Calculations on GaAlPSb in Pmc21 with GGA-PBEsol yield a mean atomic volume of 24.2 A^3/atom. Calculations on Nb3VP4 in P3m1 with HSE yield a mean atomic volume of 15.2 A^3/atom.